DFT results

Within transition-state theory on r2SCAN+rVV10, trimethylindium adsorbed on a full inhibitor layer of aniline (bound by aniline + OH* → C6H6N* + H2O; 4.2 per nm²) on amorphous HfO2 film surface with an areal OH density of 6.7/nm² (10 Pa gas pressure, 1.19 nm² cell) (remark: not checked against measurements; one patch of a glass that a learned potential made; with estimated vibrations) is found to have a common logarithm of the fraction of sites occupied by the intact molecule at equilibrium at 250 °C, disregarding reactions of -6.7.